First-principles data

formula	space group	case	functional	remark	result
BaSr	P63/mmc	-	DFT-PBEsol	doubtful: two programs disagree under PBEsol	electron-phonon interaction constant lambda 0.200
CoGe2	Pnnm	-	DFT-r2SCAN	-	electron-phonon interaction constant lambda 0.516; mean free path l_e of conduction electrons at room temperature 4.575 nm
Mo1 Pt1 Ru1 W1	#47	-	DFT-r2SCAN	-	electron-phonon interaction constant lambda 0.480; mean free path l_e of conduction electrons at room temperature 8.620 nm
Ir3 Mo1	#221	-	DFT-r2SCAN	-	electron-phonon interaction constant lambda 0.509; mean free path l_e of conduction electrons at room temperature 5.167 nm
Ta3Ge4Si2	C222	-	DFT-r2SCAN	-	electron-phonon interaction constant lambda 0.673; mean free path l_e of conduction electrons at room temperature 4.925 nm
C1 Sc6 Sn2	#225	using the Sc6Sn2O cell parameters	DFT-PBEsol	-	electron-phonon interaction constant lambda 0.303; mean free path l_e of conduction electrons at room temperature 3.930 nm
Ta2WMoAs4	Amm2	-	DFT-r2SCAN	-	electron-phonon interaction constant lambda 0.225; mean free path l_e of conduction electrons at room temperature 9.141 nm
Nb2Ru6B	Fm-3m	-	DFT-r2SCAN	-	electron-phonon interaction constant lambda 0.433; mean free path l_e of conduction electrons at room temperature 8.005 nm
Ta3CuAl2	P2/m	-	DFT-r2SCAN	-	electron-phonon interaction constant lambda 0.524; mean free path l_e of conduction electrons at room temperature 6.093 nm
Al1 Ru3 Ti4	#47	-	DFT-r2SCAN	-	electron-phonon interaction constant lambda 0.238; mean free path l_e of conduction electrons at room temperature 8.650 nm
Ge2 Ir1 Pt1	#26	-	DFT-r2SCAN	-	electron-phonon interaction constant lambda 0.236; mean free path l_e of conduction electrons at room temperature 13.56 nm
Al1 Cu3 Y2	#8	-	DFT-r2SCAN	-	electron-phonon interaction constant lambda 0.551; mean free path l_e of conduction electrons at room temperature 3.840 nm
V6AlGe	Amm2	-	DFT-r2SCAN	-	electron-phonon interaction constant lambda 0.519; mean free path l_e of conduction electrons at room temperature 2.325 nm
Au1 In3 Ni2	#65	-	DFT-r2SCAN	-	electron-phonon interaction constant lambda 0.298; mean free path l_e of conduction electrons at room temperature 10.82 nm
Mo2 Nb1 Ti1	#44	using the NbWMo2 cell parameters	DFT-r2SCAN	-	electron-phonon interaction constant lambda 0.528; mean free path l_e of conduction electrons at room temperature 6.327 nm
Mo3 W5	#229	using the Ta5Mo3 cell parameters	DFT-PBEsol	-	electron-phonon interaction constant lambda 0.357; mean free path l_e of conduction electrons at room temperature 12.54 nm
Al1 Ga1 Ni2	#225	-	DFT-r2SCAN	-	electron-phonon interaction constant lambda 0.356; mean free path l_e of conduction electrons at room temperature 13.88 nm
N4 Ti3 W1	#35	using the WMo3N4 cell parameters	DFT-r2SCAN	doubtful	electron-phonon interaction constant lambda 0.385; mean free path l_e of conduction electrons at room temperature 3.537 nm
C4 Hf3 Ti1	#47	-	DFT-r2SCAN	-	electron-phonon interaction constant lambda 0.222; mean free path l_e of conduction electrons at room temperature 18.95 nm
BaZn2SiGe	Imm2	-	DFT-r2SCAN	-	electron-phonon interaction constant lambda 0.475; mean free path l_e of conduction electrons at room temperature 6.707 nm
Al1 La1 Zn1	#12	-	DFT-PBEsol	-	electron-phonon interaction constant lambda 0.649; mean free path l_e of conduction electrons at room temperature 2.964 nm
Ru1 Ta1 W1	#38	-	DFT-r2SCAN	-	electron-phonon interaction constant lambda 0.845; mean free path l_e of conduction electrons at room temperature 2.955 nm
Al1 Si1 Sr1 Zn2	#44	using the CaZn2AlSi cell parameters	DFT-r2SCAN	-	electron-phonon interaction constant lambda 0.234; mean free path l_e of conduction electrons at room temperature 18.51 nm
Mo3 Nb1 Ta2	#35	-	DFT-r2SCAN	-	electron-phonon interaction constant lambda 0.533; mean free path l_e of conduction electrons at room temperature 7.952 nm